otherwise H-saturated Si(110) surface, band of the Si-H stretch of SiH bonded to Si (one mode per cell) at the reacting site after the step Si2H5* → SiH* + SiH4(g) (at two bonded surface atoms (Si-Si2H5 and Si-H)), 1.3 nm² cell
functional: PBEsol
remark: not checked against measurements; the product may have lower forms
IR intensity per cell with the field normal to the surface: 1.8 km/mol